Calculated properties

Q: What does HSE give for a Fe substitutional on Hf in baddeleyite-type HfO$_2$ (charge +1, spin 5/2, about C1 symmetry, nucleus: O with 3 Hf at 2.04 to 2.17 Å, 4.01 Å from the atom with the most spin)?
A: The isotropic ¹⁷O hyperfine coupling a is -1.95 MHz, the axial ¹⁷O hyperfine coupling b (A∥ = a + 2b) is -1.68 MHz, the quadrupole coupling eQVzz/h of ¹⁷O is 1.30 MHz, the field-gradient asymmetry η is 0.83, the net spin on the atom (in its Voronoi cell) is 0.043 electrons and the net s spin on the atom (in its PAW sphere) is 0.002 electrons.

Task: estimate the HSE result for the complex formed by a N-on-O antisite defect and H at an interstitial site in sinoite (Si$_2$N$_2$O) (charge -1, spin 1/2, about Cs symmetry, nucleus: O with 2 Si at 1.62 to 1.63 Å, 3.81 Å from the atom with the most spin, mean of 2 alike) (remark: this charge is never the stable one).
Answer: isotropic ¹⁷O hyperfine coupling a -11.0 MHz, axial ¹⁷O hyperfine coupling b (A∥ = a + 2b) -0.28 MHz, quadrupole coupling eQVzz/h of ¹⁷O -5.41 MHz, field-gradient asymmetry η 0.06, net spin on the atom (in its Voronoi cell) 0.004 electrons and net s spin on the atom (in its PAW sphere) 0.001 electrons

Task: estimate the r2SCAN on HSE06 geometries result for the complex formed by a C substitutional on Si and a P substitutional on Si in quartz (SiO$_2$) [P3$_2$21] (charge 0, spin 1/2, about C1 symmetry, nucleus: O with 1 C at 1.37 Å and 1 Si at 1.63 Å, 1.37 Å from the atom with the most spin) (remark: this charge is never the stable one; in a test radical the isotropic part was over 25% off the all-electron value).
Answer: isotropic ¹⁷O hyperfine coupling a -24.7 MHz and axial ¹⁷O hyperfine coupling b (A∥ = a + 2b) -18.3 MHz

Task: estimate the HSE result for a Ru substitutional on Zn in wurtzite ZnO [P6$_3$mc] (charge +3, spin 1/2, about Cs symmetry, nucleus: O with 1 Ru at 1.84 Å and 3 Zn at 2.12 to 2.17 Å, 1.84 Å from the atom with the most spin, mean of 2 alike).
Answer: isotropic ¹⁷O hyperfine coupling a -2.65 MHz, axial ¹⁷O hyperfine coupling b (A∥ = a + 2b) -6.92 MHz, quadrupole coupling eQVzz/h of ¹⁷O 6.50 MHz, field-gradient asymmetry η 0.80, net spin on the atom (in its Voronoi cell) 0.013 electrons and net p spin on the atom (in its PAW sphere) 0.004 electrons

Q: What does PBEsol on HSE06 geometries give for interstitial H next to interstitial H in MgO [Fm-3m] (charge -1, spin 1/2, about D2h symmetry, nucleus: O with 4 Mg at 1.90 to 2.04 Å and 2 H at 2.02 Å, 2.02 Å from the atom with the most spin, mean of 2 alike) (remark: this charge is never the stable one)?
A: The isotropic ¹⁷O hyperfine coupling a is 5.60 MHz, the axial ¹⁷O hyperfine coupling b (A∥ = a + 2b) is -6.42 MHz, the quadrupole coupling eQVzz/h of ¹⁷O is 2.96 MHz and the net spin on the atom (in its Voronoi cell) is 0.036 electrons.

Q: What does HSE give for C at an interstitial site in corundum (Al$_2$O$_3$) (charge +3, spin 1/2, about C1 symmetry, nucleus: O with 1 C at 1.36 Å and 3 Al at 1.91 to 2.17 Å, 1.36 Å from the atom with the most spin) (remark: a lower, rearranged state exists)?
A: The isotropic ¹⁷O hyperfine coupling a is -34.8 MHz, the axial ¹⁷O hyperfine coupling b (A∥ = a + 2b) is -15.4 MHz, the quadrupole coupling eQVzz/h of ¹⁷O is -7.52 MHz, the field-gradient asymmetry η is 0.41, the net spin on the atom (in its Voronoi cell) is 0.077 electrons and the net s spin on the atom (in its PAW sphere) is 0.004 electrons.

Task: estimate the DD-PBE0 on HSE06 geometries result for the complex formed by a N substitutional on O and a missing Ga atom in β-Ga$_2$O$_3$ (charge +3, spin 1/2, on the Ga site with 4 O at a mean 1.84 Å and the O site with 3 Ga at a mean 1.91 Å, about Cs symmetry, nucleus: O with 1 N at 1.32 Å, 1.32 Å from the atom with the most spin).
Answer: isotropic ¹⁷O hyperfine coupling a -33.6 MHz, axial ¹⁷O hyperfine coupling b (A∥ = a + 2b) -28.8 MHz, quadrupole coupling eQVzz/h of ¹⁷O -14.7 MHz and net spin on the atom (in its Voronoi cell) 0.144 electrons

Task: estimate the DD-PBE0 on HSE06 geometries result for a vacancy of Ti in rutile TiO2 [P42/mnm] (charge -1, spin 1/2, about C1 symmetry, nucleus: O with 3 Ti at 1.95 to 1.97 Å, 3.45 Å from the atom with the most spin) (remark: this charge is never the stable one; the state is in doubt).
Answer: isotropic ¹⁷O hyperfine coupling a -5.56 MHz, axial ¹⁷O hyperfine coupling b (A∥ = a + 2b) -3.59 MHz, quadrupole coupling eQVzz/h of ¹⁷O 1.63 MHz and net spin on the atom (in its Voronoi cell) 0.020 electrons